First-principles data

| Crystal | Symmetry | System | Theory | Remark | Result |
|---|---|---|---|---|---|
| amorphous InGaZnO4 with a low mass density of 4.75 g cm⁻³ | - | O atom (neighbours Ga at 1.94 Å (which has 4 O), Zn at 2.00 Å (4 O), In at 2.17 Å (5 O), In at 2.25 Å (5 O); 1.8 Å from the defect) at an O vacancy (charge +2; the missing O was bonded to 2 In and 1 Ga; nearest metals Ga at 1.7 Å, In at 2.5 Å, In at 2.7 Å, Zn at 3.1 Å and In at 3.4 Å) | HSE06 ΔSCF on r2SCAN geometries | not checked against measurements; a learned potential made the glass; without the cell's charged background, about 0.2 eV higher per unit of positive charge | O 1s core-level shift (CLS) from the mean O binding energy in the pristine film 0.72 eV |
| amorphous In3GaZn2O8 with an amorphous Al2O3 overlayer | - | O atom (bonded to 1 Al at 1.74 Å, 1 Zn at 2.04 Å and 1 In at 2.12 Å; 2.7 Å from the defect's centre; 0.7 Å into the amorphous In3GaZn2O8 from the interface) at an O vacancy (charge +2; 2.8 Å into the amorphous In3GaZn2O8 from the interface) in a stack | r2SCAN ΔSCF on HSE06 geometries | atoms' shifts narrowly missed their lab check; one small model of the interface; includes a wider rearrangement of the stack; atoms move off their sites | O 1s BE shift (reference: mean peak position inside the amorphous In3GaZn2O8, defect absent) 0.23 eV |
| amorphous HfO2 between TiN(001) electrodes with 5.2 more O per nm² | - | O atom (bonded to 1 Al at 1.90 Å, 1 Ti at 1.92 Å and 1 Hf at 2.09 Å; bonded to the added Al; 1.5 Å into the amorphous HfO2 from the electrode's outer plane) at Al on N's site (0.7 Å outside the electrode's outer plane) in a stack | PBEsol ΔSCF on r2SCAN geometries | atoms' shifts narrowly missed their lab check; one small model of the interface; the stack has a lower, rebuilt form; includes a wider rearrangement of the stack; atoms move off their sites; the shift's zero is unsure by a few tenths of an eV | E_B(O 1s) − ⟨E_B⟩(O 1s in defect-free amorphous HfO2, 3–5.5 Å from the metal) 0.14 eV; O 1s binding energy shift due to initial-state effects, taking as reference the mean line 3 to 5.5 Å from the metal in the defect-free amorphous HfO2 layer 0.62 eV; final-state contribution to the O 1s core-level shift relative to the average line 3 to 5.5 Å from the metal in defect-free amorphous HfO2 -0.48 eV |
| O(2×2)/Ru(0001) surface with hcp-site O at 1/4 ML coverage | - | O atom (bonded to 3 Ru of the surface; one of 2 alike) of reacted RuO4 (split into O2Ru (on Ru) and 2 × O (on Ru)), 0.99 nm⁻² coverage | r2SCAN ΔSCF on r2SCAN+rVV10 geometries | not checked against measurements; other products may be lower | chemical shift of the oxygen 1s binding energy relative to oxygen bonded to ruthenium in RuO4 vapour, corrected by adding the work function of the adsorbate-free surface -4.15 eV; initial-state O 1s chemical shift referenced to Ru-bonded O in the free RuO4 molecule, after adding the surface's pre-adsorption work function -0.67 eV; core-hole screening part of the O 1s CLS relative to O bonded to Ru in an isolated RuO4 molecule, with the pre-adsorption surface work function added to the binding energy -3.48 eV |
| amorphous ternary oxide containing gallium and zinc in a mole ratio of 2 to 1 | - | O atom (neighbours Ga at 1.85 Å (which has 4 O), Ga at 1.92 Å (4 O), Ga at 1.96 Å (5 O); 2.21 Å from the defect) at an O vacancy (charge +2; the missing O was bonded to 3 Ga; nearest metals Ga at 2.0 Å, Ga at 2.2 Å, Ga at 2.4 Å, Zn at 3.1 Å and Ga at 3.1 Å) | HSE06 ΔSCF on r2SCAN geometries | not checked against measurements; a learned potential made the glass; without the cell's charged background, about 0.2 eV higher per unit of positive charge | O 1s core-level shift (CLS) from the mean O binding energy in the pristine film 1.12 eV |
| distorted form of the adsorbate-free c-TaN(100) surface | - | O atom (bonded to H and C, and to Ta of the surface; donating an H bond to O) of intact adsorbed acetylacetone (enol), 0.65 nm⁻² coverage | RPBE ΔSCF on r2SCAN+rVV10 geometries | not checked against measurements; the thin slab distorts; the surface is metastable, as it has a lower form; the slab is probably too thin, so it may be 0.4 eV off; at best metastable, as a reacted form is lower | core-level O 1s binding-energy shift (relative to O bonded to H and C in gaseous Hacac, after adding the adsorbate-free surface's work function) -2.31 eV |
| monoclinic hafnium oxide | P21/c, #14 | Zr substitutional on Hf paired with an O interstitial, charge +2, atom: O with 2 O at 1.47 to 1.50 Å and 2 Hf at 2.27 to 2.61 Å, part of the defect | r2SCAN ΔSCF | such values missed their lab check; less sure, as charge may have moved towards the hole | O 1s core-level shift with respect to the site-averaged pristine bulk value 5.48 eV; final-state relaxation contribution to the O 1s BE shift from the perfect-lattice O site average -0.65 eV |
| ordered Hf0.5Zr0.5O2 | Pc, #7 | O interstitial paired with an O interstitial, polar orthorhombic phase, Hf and Zr in alternate (001) planes, charge 0, on the O site with 2 Zr at 2.04 to 2.16 Å and 1 Hf at 2.13 Å, atom: O with 1 O at 1.46 Å, 2 Zr at 2.10 to 2.14 Å and 1 Hf at 2.66 Å, part of the defect | r2SCAN ΔSCF | such values missed their lab check | O 1s core-level shift with respect to the site-averaged pristine bulk value 2.29 eV; initial-state contribution to the O 1s core-level shift relative to the average over O sites in the perfect crystal 2.24 eV; final-state relaxation contribution to the O 1s BE shift from the perfect-lattice O site average 0.05 eV |
| bare Si(100), with buckled dimers (p(2×2)) | - | O atom (in Cl2OW; bonded to W, and to Si of the surface) of reacted WOCl4 (split into Cl2OW (on Si) and 2 × Cl (on Si)), coverage 0.85 per nm² | r2SCAN ΔSCF on r2SCAN+rVV10 geometries | not checked against measurements; other products may be lower; less sure, as electrons probably drifted into a level that the hole pulls down | E_B(O 1s) − E_B(O 1s, O bonded to W in WOCl4 gas) -2.19 eV; final-state contribution to the O 1s core-level shift relative to O bonded to W in gas-phase WOCl4 -1.71 eV |
| bare Cu(111) slab | - | O atom (in OH; bonded to H, and to 3 Cu of the surface) of reacted HO2 (split into OH (on Cu) and O (on Cu)), 1.14 nm⁻² coverage | RPBE ΔSCF on r2SCAN+rVV10 geometries | not checked against measurements; other products may be lower | O 1s CLS relative to O coordinated to 2 H in an isolated H2O molecule, with the pre-adsorption surface work function added -4.12 eV |
| amorphous In-Zn oxide (In:Zn = 1:1) | - | O atom (neighbours Zn at 1.93 Å (which has 4 O), Zn at 1.99 Å (4 O), Zn at 2.06 Å (4 O), In at 2.15 Å (6 O); 2.69 Å from the defect) at interstitial H (charge -1; as H on metal; nearest metals Zn at 1.7 Å, Zn at 1.8 Å, In at 2.8 Å, Zn at 2.9 Å and Zn at 3.1 Å) | r2SCAN ΔSCF | not checked against measurements; a learned potential made the glass; usually not the lowest form at this charge; without the cell's charged background, about 0.2 eV higher per unit of positive charge | O 1s core-level shift (CLS) from the mean O binding energy in the pristine film 0.00 eV |
| TiN(111)/o-Hf0.5Zr0.5O2/TiN(111) heterostructure with extra O at an areal density of 5.6 nm⁻² | - | O atom (bonded to 3 Ti at 2.10 to 2.40 Å and 2 Zr at 2.17 to 2.32 Å; 2.9 Å from the defect's centre; 1.5 Å outside the electrode's outer plane that the polarization points away from) at F on O's site (1.3 Å outside the electrode's outer plane that the polarization points away from) in a stack | PBEsol ΔSCF on r2SCAN geometries | atoms' shifts narrowly missed their lab check; one small model of the interface; the oxide has a head-to-head domain wall; the shift's zero is unsure by a few tenths of an eV | core-level O 1s binding-energy shift (relative to the mean line 3 to 5.5 Å from the metal in the orthorhombic Hf0.5Zr0.5O2 without the defect) -0.30 eV; initial-state part of the O 1s shift (relative to the mean line 3 to 5.5 Å from the metal in the orthorhombic Hf0.5Zr0.5O2 without the defect) 0.21 eV; final-state (screening) part of the O 1s shift (relative to the mean line 3 to 5.5 Å from the metal in the orthorhombic Hf0.5Zr0.5O2 without the defect) -0.51 eV |
| amorphous ZrO2 on amorphous Al2O3 | - | O atom (bonded to 2 Al at 1.75 to 2.05 Å and 1 Zr at 2.00 Å; 2.5 Å from the defect's centre; 0.5 Å into the amorphous Al2O3 from the interface) at an O vacancy (charge 0; 0.6 Å into the amorphous ZrO2 from the interface) in a stack | HSE06 ΔSCF | atoms' shifts narrowly missed their lab check; one small model of the interface; includes this model's interface dipole | O 1s BE shift (reference: mean peak position inside the amorphous ZrO2, defect absent) 0.87 eV |
| SiO2/Si(111) interface | - | O atom (bonded to 2 Si at 1.62 to 1.64 Å with an angle of 140°; 2.6 Å from the defect's centre; 5.1 Å into the amorphous SiO2 from the interface) at an O vacancy (charge 0; 5.6 Å into the amorphous SiO2 from the interface) in a stack | HSE06 ΔSCF | atoms' shifts narrowly missed their lab check; one small model of the interface | ΔBE (O 1s, same atom, with defect minus without) -0.33 eV |
| amorphous In-Ga-Zn-O (In:Ga:Zn = 1:2:1) | - | O atom (of those within 4 Å) whose 1s level changes most at an O vacancy (charge 0) | LAK ΔSCF on r2SCAN geometries | not checked against measurements; a learned potential made the glass; some sites include a lasting rearrangement of the glass | site-averaged O 1s CLS (16 sites, site BE minus mean O BE in the defect-free film) -0.23 eV; E_b(O 1s, lowest of 16 sites) − E_b(O 1s, defect-free film mean) -1.15 eV; O 1s BE shift vs. the defect-free film's O mean (highest of 16 sites) 0.66 eV; 1σ scatter in ΔE_B(O 1s) over 16 sites 0.61 eV; mean O 1s binding-energy shift of the 4 sites coordinated by 2 Ga and 1 Zn, referenced to the mean for O in the defect-free film 0.10 eV; average O 1s chemical shift for oxygen bonded to 1 In, 1 Ga and 1 Zn (4 sites, relative to the mean oxygen binding energy in the defect-free film) -0.80 eV |
| amorphous ternary oxide containing indium and gallium in a mole ratio of 1 to 2 | - | O atom (of those within 4 Å) whose 1s level changes most at an O vacancy holding one H (charge -1; with two electrons trapped on metals) | LAK ΔSCF on r2SCAN geometries | not checked against measurements; a learned potential made the glass; without the cell's charged background, about 0.2 eV higher per unit of positive charge; some sites may ionize in a larger cell; most sites are probably less stable than at charge +1 | site-averaged O 1s CLS (5 sites, site BE minus mean O BE in the defect-free film) -0.40 eV; E_b(O 1s, lowest of 5 sites) − E_b(O 1s, defect-free film mean) -1.13 eV; O 1s BE shift vs. the defect-free film's O mean (highest of 5 sites) 0.06 eV |
| amorphous ternary oxide containing indium and zinc in a mole ratio of 2 to 1 | - | random atom, no defects | HSE06 ΔSCF on r2SCAN geometries | not checked against measurements; a learned potential made the glass | O 1s BE shift vs. the defect-free film's O mean (highest of 16 sites) 0.38 eV; 1σ scatter in ΔE_B(O 1s) over 16 sites 0.26 eV; mean O 1s binding-energy shift of the 3 sites coordinated by 2 In and 2 Zn, referenced to the mean for O in the defect-free film -0.16 eV; mean O 1s binding-energy shift of the 3 sites coordinated by 3 In and 1 Zn, referenced to the mean for O in the defect-free film 0.20 eV; O 1s BE shift vs. the defect-free film's O mean (average of the 4 sites with 4 In as bonded neighbors) 0.16 eV; mean O 1s binding-energy shift of the 3 sites coordinated by 1 In and 3 Zn, referenced to the mean for O in the defect-free film -0.07 eV |
| orthorhombic Hf0.5Zr0.5O2(100) on amorphous SiO2 | - | O atom (bonded to 1 Si at 1.60 Å and 1 Zr at 2.06 Å with an angle of 103°; 2.6 Å from the defect's centre; 0.9 Å into the amorphous SiO2 from the interface) at interstitial H (charge -1; 1.1 Å into the orthorhombic Hf0.5Zr0.5O2 from the interface) in a stack | r2SCAN ΔSCF on HSE06 geometries | atoms' shifts narrowly missed their lab check; one small model of the interface; the alloy is an ordered stand-in | ΔBE (O 1s, same atom, with defect minus without) -0.23 eV |
| amorphous InGaZnO4 with an amorphous Al2O3 overlayer | - | O atom (bonded to 2 Ga at 1.78 to 1.93 Å and 1 Al at 1.92 Å; 2.7 Å from the defect's centre; 0.7 Å into the amorphous InGaZnO4 from the interface) at an O vacancy with added F (charge +1; 2.3 Å into the amorphous InGaZnO4 from the interface) in a stack | HSE06 ΔSCF | atoms' shifts narrowly missed their lab check; one small model of the interface | ΔBE (O 1s, same atom, with defect minus without) 0.97 eV |
| amorphous In-Ga-Zn-O (In:Ga:Zn = 2:1:1) | - | O atom (neighbours Ga at 2.01 Å (which has 5 O), In at 2.03 Å (4 O), In at 2.27 Å (5 O), In at 2.27 Å (5 O); 2.59 Å from the defect) at an O vacancy (charge 0; the missing O was bonded to 4 In; nearest metals In at 1.7 Å, In at 1.9 Å, In at 2.4 Å, In at 2.7 Å and In at 3.6 Å) | r2SCAN ΔSCF | not checked against measurements; a learned potential made the glass | O 1s core-level shift (CLS) from the mean O binding energy in the pristine film 0.47 eV |
| monoclinic gallium oxide | - | N substitutional on O paired with a H interstitial, charge 0, on the O site with 3 Ga at 1.84 to 1.94 Å, atom: O with 3 Ga at 1.86 to 1.98 Å, 1.7 Å from the defect | HSE06 ΔSCF on r2SCAN geometries | such values missed their lab check | O 1s core-level shift relative to the same site in the perfect crystal 0.21 eV; O 1s core-level shift with respect to the site-averaged pristine bulk value 0.34 eV |
| amorphous In-Ga-Zn-O (In:Ga:Zn = 3:2:1) | - | O atom (neighbours In at 2.13 Å (which has 4 O), In at 2.25 Å (5 O), In at 2.27 Å (5 O), In at 2.39 Å (6 O), In at 2.63 Å (4 O); 3.08 Å from the defect) at an O vacancy holding one H (charge -1; as H on metal; the missing O was bonded to 2 In and 1 Zn; nearest metals In at 2.0 Å, Zn at 2.3 Å, In at 2.5 Å, Ga at 2.8 Å and Ga at 3.4 Å) | r2SCAN ΔSCF | not checked against measurements; a learned potential made the glass; it may ionize in a larger cell; metals trap two of the electrons, and in HSE06 such forms are almost never as stable as charge +1; without the cell's charged background, about 0.2 eV higher per unit of positive charge | O 1s core-level shift (CLS) from the mean O binding energy in the pristine film -0.63 eV |
| zinc oxide | - | Li substitutional on Zn paired with a missing O atom, charge +1, atom: O with 1 Li at 1.87 Å and 3 Zn at 1.93 to 1.95 Å, 1.9 Å from the defect | HSE06 ΔSCF on r2SCAN geometries | such values missed their lab check | E_B(O 1s) − E_B(O 1s, perfect crystal) -0.18 eV |
| dried amorphous SiO2 substrate with exposed, strained silicon sites and 1.4 × 10¹⁴ free OH groups per cm² | - | O atom (bonded to H and C, and to Si of the surface) of intact adsorbed BuOH, 0.69 nm⁻² coverage | r2SCAN ΔSCF on r2SCAN+rVV10 geometries | not checked against measurements; one small patch, and a learned potential made the glass; the surface is metastable, as it has a lower form | core-level O 1s binding-energy shift (relative to O bonded to H and C in gaseous BuOH) 2.39 eV; initial-state part of the O 1s shift (relative to O bonded to H and C in gaseous BuOH) 3.63 eV; final-state (screening) part of the O 1s shift (relative to O bonded to H and C in gaseous BuOH) -1.24 eV |
| amorphous HfO2 on amorphous In2O3 | - | O atom (bonded to 1 H at 0.98 Å and 2 In at 2.05 to 2.15 Å; bonded to the added H; 2.9 Å into the amorphous In2O3 from the interface) at an O vacancy with added 2 H (charge +4; 0.3 Å into the amorphous In2O3 from the interface) in a stack | r2SCAN ΔSCF on HSE06 geometries | atoms' shifts narrowly missed their lab check; one small model of the interface; includes a wider rearrangement of the stack; atoms move off their sites; the passivant doesn't stay bonded at the defect | ΔBE (O 1s, same atom, with defect minus without) 2.69 eV |
| zircon-type ZrSiO4 | - | P substitutional on Si, charge +1, atom: O with 1 P at 1.54 Å and 2 Zr at 2.23 to 2.36 Å, 1.5 Å from the defect | PBEsol ΔSCF on r2SCAN geometries | such values missed their lab check | E_B(O 1s) − E_B(O 1s, perfect crystal) 1.29 eV |
| amorphous SiO2 with a monoclinic HfO2(001) overlayer | - | O atom (bonded to 3 Hf at 2.04 to 2.09 Å; 5.9 Å into the monoclinic HfO2 from the interface) in a stack | PBEsol ΔSCF on HSE06 geometries | atoms' shifts narrowly missed their lab check; one small model of the interface | O 1s binding energy shift with respect to the average peak position within the monoclinic HfO2 -0.08 eV; initial-state part of the O 1s shift (relative to the mean line inside the monoclinic HfO2) -0.10 eV; final-state (screening) part of the O 1s shift (relative to the mean line inside the monoclinic HfO2) 0.02 eV |
| hydroxylated hexagonal La2O3(0001), with 10.0 OH per nm² | - | O atom (in ClMoO2; bonded to Mo) of the adsorbed product of the step O-H* + MoO2Cl2 → O-MoO2Cl* + HCl, coverage 0.83 per nm² | PBEsol ΔSCF on r2SCAN+rVV10 geometries | not checked against measurements; one of several forms of this termination; the surface is metastable, as it has a lower form; the product may have lower forms; a little less sure, as it converged slowly | E_B(O 1s) − E_B(O 1s, O bonded to Mo in MoO2Cl2 gas) -3.88 eV |